DFT results

[the study of adsorption in HSE06 (starting from r2SCAN's structures)] ramsdellite MnO2 (Pnma), (100) surface: E_ads of H2O (HSE06) = -0.96 eV, E_ads of NH3 (HSE06) = -1.35 eV, HSE06 adsorption energy difference (H2O minus NH3) = 0.39 eV
[the study of adsorption in HSE06 (starting from r2SCAN's structures)] Cu2Mo4O13 (P-1), (010) surface: E_ads of H2O (HSE06) = -0.63 eV
[the study of adsorption in HSE06 (starting from r2SCAN's structures)] silver(II) disulfate (110) surface (C2/c): E_ads of H2O (HSE06) = -0.48 eV
[the study of adsorption in HSE06 (starting from r2SCAN's structures)] GaV3O9 (P63/m), (10-12) surface: E_ads of H2O (HSE06) = -0.77 eV
[the study of adsorption in HSE06 (starting from r2SCAN's structures)] MnAg2TeO6 (0001) surface (P-31c), slab: large: E_ads of H2O (HSE06) = -0.49 eV
[the study of adsorption in HSE06 (starting from r2SCAN's structures)] rhombohedral Bi2Se3 (R-3m), (0001) surface: E_ads of H2O (HSE06) = -0.05 eV
[the study of adsorption in HSE06 (starting from r2SCAN's structures)] Sc2Ga4O9 (C2/m), (100) surface: E_ads of H2O (HSE06) = -0.58 eV